First-principles data

Ba2La2GeSe3 (Pmma) by r2SCAN+rVV10 → G 30 GPa, elastic modulus (E) 75 GPa